Simulation summary

With rev-vdW-DF2, we obtain for SiH3SiH2(ads) on Si-terminated t-WSi2(112) (O precoverage = 12.9 nm⁻²) (cell cross-section 1.24 nm^2) (remark: this method missed its lab check on clean surfaces; the surface itself rearranges; may include a further rebuilding of the surface) an E_form using SiH4 gas and H2 gas as references of -0.27 eV and a change in adsorbate binding energy from the clean surface (positive = weakened, negative = strengthened) of 0.69 eV. With optB88-vdW//rev-vdW-DF2, we obtain for CH3NC(CH2)NCH3 adsorbed on Al/Cu-terminated θ-CuAl2(101) (remark: the same calculation in rev-vdW-DF2 missed its lab check) an E_form (ref. CH4(g), NH3(g), H2(g)) of 3.42 eV.